First-principles data

Task: estimate the LAK with a full core hole on r²SCAN geometries result for an O atom (of a hydroxyl; neighbours Ga at 1.94 Å (which has 4 O), Zn at 2.11 Å (4 O), Zn at 2.14 Å (4 O); H at 0.974 Å; 0.97 Å from the defect) at interstitial H (charge +1; as a hydroxyl; nearest metals Ga at 2.4 Å, Zn at 2.5 Å, Zn at 2.6 Å, Ga at 2.8 Å and Ga at 3.1 Å) in amorphous Ga-Zn oxide (Ga:Zn = 2:1) (1 eV broadening, energy scale calibrated to ZnO's measured peak) (remark: such values missed their lab check; a learned potential made the glass).
Answer: onset of the O K-edge absorption (where the cross-section reaches 0.25 Mb) 534.46 eV, centroid of the O K-edge absorption (over 528 to 548 eV) 539.16 eV and peak energy of the O K-edge absorption (the only peak) 537.4 eV

Task: estimate the r²SCAN with half a core hole result for an O atom (neighbours Ga at 1.86 Å (which has 5 O), Ga at 1.89 Å (5 O), In at 2.16 Å (5 O)) in amorphous InGaZnO4 (sample 6, generated by quenching, no defect introduced, smeared by 1 eV, energy axis anchored to the peak position measured for ZnO) (remark: such values missed their lab check; a learned potential made the glass).
Answer: onset of the O K-edge absorption (where the cross-section reaches 0.25 Mb) 532.00 eV, centroid of the O K-edge absorption (over 528 to 548 eV) 539.19 eV, peak energy of the O K-edge absorption (1st of 3 peaks) 534.4 eV, peak energy of the O K-edge absorption (2nd of 3 peaks) 538.6 eV and peak energy of the O K-edge absorption (3rd of 3 peaks) 540.8 eV

Q: What does LAK with a full core hole on r²SCAN geometries give for an O atom (neighbours Ga at 1.84 Å (which has 4 O), Zn at 2.03 Å (4 O), In at 2.07 Å (5 O)) in amorphous In-Ga-Zn oxide (In:Ga:Zn = 1:4:1) (defect-free, quenched sample 6, 1 eV broadening, energy scale calibrated to ZnO's measured peak) (remark: such values missed their lab check; a learned potential made the glass)?
A: The onset of the O K-edge absorption (where the cross-section reaches 0.25 Mb) is 531.68 eV, the centroid of the O K-edge absorption (over 528 to 548 eV) is 538.38 eV, the peak energy of the O K-edge absorption (1st of 3 peaks) is 533.0 eV, the peak energy of the O K-edge absorption (2nd of 3 peaks) is 536.8 eV and the peak energy of the O K-edge absorption (3rd of 3 peaks) is 538.7 eV.

Task: estimate the r²SCAN with half a core hole result for an O atom (neighbours Ga at 1.80 Å (which has 4 O), Zn at 1.94 Å (4 O), Zn at 1.98 Å (4 O)) in amorphous In-Ga-Zn-O (In:Ga:Zn = 1:3:2) (sample 8, generated by quenching, no defect introduced, smeared by 1 eV, energy axis anchored to the peak position measured for ZnO) (remark: such values missed their lab check; a learned potential made the glass).
Answer: onset of the O K-edge absorption (where the cross-section reaches 0.25 Mb) 532.26 eV, centroid of the O K-edge absorption (over 528 to 548 eV) 538.86 eV, peak energy of the O K-edge absorption (1st of 2 peaks) 537.9 eV and peak energy of the O K-edge absorption (2nd of 2 peaks) 543.1 eV

Task: estimate the LAK with a full core hole on r²SCAN geometries result for an O atom (neighbours In at 2.09 Å (which has 6 O), In at 2.10 Å (5 O), In at 2.29 Å (6 O), In at 2.29 Å (5 O)) in amorphous In-Ga-Zn oxide (In:Ga:Zn = 3:1:1) (defect-free, quenched sample 8, 1 eV broadening, energy scale calibrated to ZnO's measured peak) (remark: such values missed their lab check; a learned potential made the glass).
Answer: onset of the O K-edge absorption (where the cross-section reaches 0.25 Mb) 531.47 eV, centroid of the O K-edge absorption (over 528 to 548 eV) 538.26 eV, peak energy of the O K-edge absorption (1st of 3 peaks) 533.3 eV, peak energy of the O K-edge absorption (2nd of 3 peaks) 537.9 eV and peak energy of the O K-edge absorption (3rd of 3 peaks) 544.2 eV

Q: What does LAK with a full core hole on r²SCAN geometries give for an O atom (of a hydroxyl; neighbours In at 2.22 Å (which has 5 O), Ga at 2.22 Å (6 O), In at 2.43 Å (6 O); H at 0.971 Å; 0.97 Å from the defect) at interstitial H (charge +1; as a hydroxyl; nearest metals In at 2.6 Å, Ga at 2.6 Å, In at 2.7 Å, In at 2.8 Å and In at 3.5 Å) in amorphous indium gallium oxide with an atomic In:Ga ratio of 2:1 (smeared by 1 eV, energy axis anchored to the peak position measured for ZnO) (remark: such values missed their lab check; a learned potential made the glass)?
A: The onset of the O K-edge absorption (where the cross-section reaches 0.25 Mb) is 533.10 eV, the centroid of the O K-edge absorption (over 528 to 548 eV) is 538.90 eV and the peak energy of the O K-edge absorption (the only peak) is 535.1 eV.

Task: estimate the r²SCAN with a full core hole result for an O atom (neighbours Zn at 1.99 Å (which has 4 O), Zn at 2.00 Å (4 O), Zn at 2.06 Å (4 O), In at 2.08 Å (5 O)) in amorphous indium zinc oxide with an atomic In:Zn ratio of 1:5 (sample 3, generated by quenching, no defect introduced, smeared by 1 eV, energy axis anchored to the peak position measured for ZnO) (remark: such values missed their lab check; a learned potential made the glass).
Answer: onset of the O K-edge absorption (where the cross-section reaches 0.25 Mb) 531.70 eV, centroid of the O K-edge absorption (over 528 to 548 eV) 538.39 eV, peak energy of the O K-edge absorption (1st of 3 peaks) 534.6 eV, peak energy of the O K-edge absorption (2nd of 3 peaks) 537.9 eV and peak energy of the O K-edge absorption (3rd of 3 peaks) 546.8 eV

Task: estimate the r²SCAN with half a core hole result for an O atom (neighbours Ga at 1.90 Å (which has 4 O), Ga at 1.99 Å (4 O), In at 2.26 Å (6 O), In at 2.41 Å (6 O)) in amorphous In-Ga-Zn-O (In:Ga:Zn = 3:2:1) (sample 3, generated by quenching, no defect introduced, smeared by 1 eV, energy axis anchored to the peak position measured for ZnO) (remark: such values missed their lab check; a learned potential made the glass).
Answer: onset of the O K-edge absorption (where the cross-section reaches 0.25 Mb) 532.40 eV, centroid of the O K-edge absorption (over 528 to 548 eV) 538.37 eV, peak energy of the O K-edge absorption (1st of 2 peaks) 534.4 eV and peak energy of the O K-edge absorption (2nd of 2 peaks) 537.0 eV

Task: estimate the r²SCAN with a full core hole result for an O atom (neighbours Ga at 1.82 Å (which has 4 O), In at 2.10 Å (5 O), In at 2.17 Å (6 O)) in amorphous In-Ga-Zn-O (In:Ga:Zn = 2:1:1) (sample 5, generated by quenching, no defect introduced, smeared by 1 eV, energy axis anchored to the peak position measured for ZnO) (remark: such values missed their lab check; a learned potential made the glass).
Answer: onset of the O K-edge absorption (where the cross-section reaches 0.25 Mb) 532.01 eV, centroid of the O K-edge absorption (over 528 to 548 eV) 538.18 eV, peak energy of the O K-edge absorption (1st of 2 peaks) 534.1 eV and peak energy of the O K-edge absorption (2nd of 2 peaks) 539.4 eV

Q: What does LAK with a full core hole on r²SCAN geometries give for an O atom (neighbours In at 1.99 Å (which has 4 O), In at 2.15 Å (5 O), In at 2.21 Å (5 O); 1.94 Å from the defect) at an O vacancy (charge +2; the missing O was bonded to 3 In; nearest metals In at 1.9 Å, In at 2.0 Å, In at 2.2 Å, In at 3.7 Å and In at 3.9 Å) in amorphous indium zinc oxide with an atomic In:Zn ratio of 5:1 (smeared by 1 eV, energy axis anchored to the peak position measured for ZnO) (remark: such values missed their lab check; a learned potential made the glass)?
A: The onset of the O K-edge absorption (where the cross-section reaches 0.25 Mb) is 530.46 eV, the centroid of the O K-edge absorption (over 528 to 548 eV) is 537.90 eV, the peak energy of the O K-edge absorption (1st of 3 peaks) is 532.1 eV, the peak energy of the O K-edge absorption (2nd of 3 peaks) is 535.7 eV and the peak energy of the O K-edge absorption (3rd of 3 peaks) is 540.3 eV.

Q: What does r²SCAN with half a core hole give for a random O atom in amorphous In-Ga-Zn oxide (In:Ga:Zn = 10:1:1) (defect-free) (remark: such values missed their lab check; a learned potential made the glass)?
A: The onset of the O K-edge absorption (where the cross-section reaches 0.25 Mb, with 1 eV broadening, calibrated to ZnO's measured peak, mean over the 14 sites where it's bonded to 3 In) is 531.04 eV, the onset of the O K-edge absorption (where the cross-section reaches 0.25 Mb, with 1 eV broadening, calibrated to ZnO's measured peak, mean over the 7 sites where it's bonded to 3 In and 1 Ga) is 531.82 eV, the onset of the O K-edge absorption (where the cross-section reaches 0.25 Mb, with 1 eV broadening, calibrated to ZnO's measured peak, mean over the 6 sites where it's bonded to 3 In and 1 Zn) is 531.49 eV, the onset of the O K-edge absorption (where the cross-section reaches 0.25 Mb, with 1 eV broadening, calibrated to ZnO's measured peak, mean over the 19 sites where it's bonded to 4 In) is 531.36 eV, the centroid of the O K-edge absorption (over 528 to 548 eV, with 1 eV broadening, calibrated to ZnO's measured peak, mean over 56 sites) is 538.45 eV and the centroid of the O K-edge absorption (over 528 to 548 eV, with 1 eV broadening, calibrated to ZnO's measured peak, lowest of 56 sites) is 537.79 eV.

Q: What does LAK with a full core hole on r²SCAN geometries give for an O atom (neighbours Ga at 1.83 Å (which has 4 O), Ga at 1.84 Å (5 O), Zn at 2.03 Å (5 O)) in amorphous gallium zinc oxide with an atomic Ga:Zn ratio of 5:1 (quenched structure 4 without defects, reorganized into a lower-energy form, spectrum broadened by 1 eV, energy scale aligned using the measured ZnO peak) (remark: such values missed their lab check; a learned potential made the glass)?
A: The onset of the O K-edge absorption (where the cross-section reaches 0.25 Mb) is 532.64 eV, the centroid of the O K-edge absorption (over 528 to 548 eV) is 538.65 eV, the peak energy of the O K-edge absorption (1st of 3 peaks) is 534.1 eV, the peak energy of the O K-edge absorption (2nd of 3 peaks) is 536.8 eV and the peak energy of the O K-edge absorption (3rd of 3 peaks) is 540.0 eV.

Task: estimate the r²SCAN with a full core hole result for a random O atom in amorphous Ga-Zn oxide (Ga:Zn = 1:5) (defect-free) (remark: such values missed their lab check; a learned potential made the glass).
Answer: onset of the O K-edge absorption (where the cross-section reaches 0.25 Mb, with 1 eV broadening, calibrated to ZnO's measured peak, mean over 56 sites) 532.28 eV, onset of the O K-edge absorption (where the cross-section reaches 0.25 Mb, with 1 eV broadening, calibrated to ZnO's measured peak, lowest of 56 sites) 531.44 eV, onset of the O K-edge absorption (where the cross-section reaches 0.25 Mb, with 1 eV broadening, calibrated to ZnO's measured peak, highest of 56 sites) 532.94 eV, scatter (1σ) of the onset of the O K-edge absorption (over 56 sites) 0.30 eV, onset of the O K-edge absorption (where the cross-section reaches 0.25 Mb, with 1 eV broadening, calibrated to ZnO's measured peak, mean over the 3 sites where it's bonded to 2 Ga and 1 Zn) 532.50 eV and onset of the O K-edge absorption (where the cross-section reaches 0.25 Mb, with 1 eV broadening, calibrated to ZnO's measured peak, mean over the 6 sites where it's bonded to 1 Ga and 2 Zn) 532.19 eV

Task: estimate the LAK with a full core hole on r²SCAN geometries result for an O atom (neighbours Ga at 1.96 Å (which has 5 O), Zn at 2.06 Å (5 O), In at 2.11 Å (5 O), In at 2.32 Å (5 O); 2.42 Å from the defect) at an O vacancy (charge +2; the missing O was bonded to 2 In, 1 Ga and 1 Zn; nearest metals In at 2.1 Å, Ga at 2.2 Å, In at 2.3 Å, Zn at 2.6 Å and In at 3.2 Å) in amorphous In-Ga-Zn-O (In:Ga:Zn = 2:3:1) (smeared by 1 eV, energy axis anchored to the peak position measured for ZnO) (remark: such values missed their lab check; a learned potential made the glass).
Answer: onset of the O K-edge absorption (where the cross-section reaches 0.25 Mb) 531.80 eV, centroid of the O K-edge absorption (over 528 to 548 eV) 538.32 eV, peak energy of the O K-edge absorption (1st of 2 peaks) 535.0 eV and peak energy of the O K-edge absorption (2nd of 2 peaks) 537.4 eV